DFT results

Crystal; Symmetry; expt.; Theory; Remark; Result
Co(BF₄)₂; C2/c; -; hybrid DFT (HSE06); -; "electronic dielectric constant 1.91; RI 1.38; birefringence 0.047; sub-gap reflectivity R 0.026; αel 6.91 Å³ per formula unit"
CaAg₆F₈ (calcium silver fluoride); R3̄; -; DFT (r2SCAN); -; "electronic dielectric constant 3.55; ionic dielectric constant 11.7; RI 1.88; birefringence 0.003; sub-gap reflectivity R 0.094; αel 24.0 Å³ per formula unit"
Ba₂Zn₂SbAsF₂; P4mm; -; hybrid DFT (HSE06); -; "electronic dielectric constant 7.36; RI 2.71; birefringence 0.751; sub-gap reflectivity R 0.213; αel 29.6 Å³ per formula unit"
PbAs₂O₆; P3̄1m; refractive index 2.2 (mean index, visible light); DFT (r2SCAN); -; "electronic dielectric constant 4.12; ionic dielectric constant 14.4; RI 2.03; birefringence 0.001; sub-gap reflectivity R 0.115; αel 13.9 Å³ per formula unit"
BaFe4Sb2O12; I4/m; -; r²SCAN+U and HSE06; -; "electronic dielectric constant 4.32; ionic dielectric constant 13.5; RI 2.08; birefringence 0.118; sub-gap reflectivity R 0.123; αel 29.9 Å³ per formula unit"
double perovskite Ba₂SmSbO₆; -; -; DFT (r2SCAN); has imaginary modes; "electronic dielectric constant 3.99; RI 2.00; birefringence 0.000; sub-gap reflectivity R 0.111; αel 18.5 Å³ per formula unit; highest infrared-active longitudinal optical mode frequency 716 cm^-1"
Ca₂PI; R3̄m; -; hybrid DFT (HSE06); -; "electronic dielectric constant 5.32; RI 2.31; birefringence 0.055; sub-gap reflectivity R 0.156; αel 16.5 Å³ per formula unit"
Mg₂V₂O₇ (magnesium vanadium oxide); P1̄; -; hybrid DFT (HSE06); -; "electronic dielectric constant 3.55; RI 1.89; birefringence 0.128; sub-gap reflectivity R 0.094; αel 14.6 Å³ per formula unit"
FeSnOS; P4/nmm; -; r²SCAN+U and PBEsol+U; has imaginary modes; "electronic dielectric constant 13.2; RI 3.64; birefringence 1.092; sub-gap reflectivity R 0.323; αel 14.5 Å³ per formula unit; highest infrared-active longitudinal optical mode frequency 460 cm^-1"
C₇H₁₄O₂Cl₂; P1; -; r²SCAN and r²SCAN+rVV10; -; "electronic dielectric constant 2.47; ionic dielectric constant 0.48; RI 1.57; birefringence 0.062; sub-gap reflectivity R 0.050; αel 18.3 Å³ per formula unit"
tetragonal La₂CoO₄; I4/mmm; -; hybrid DFT (HSE06); -; "electronic dielectric constant 4.69; RI 2.17; birefringence 0.079; sub-gap reflectivity R 0.136; αel 12.6 Å³ per formula unit"
Sb₂TeS₂; R3m; -; r²SCAN and r²SCAN+rVV10; -; "electronic dielectric constant 20.6; ionic dielectric constant 197; RI 4.54; birefringence 1.392; sub-gap reflectivity R 0.408; αel 27.8 Å³ per formula unit"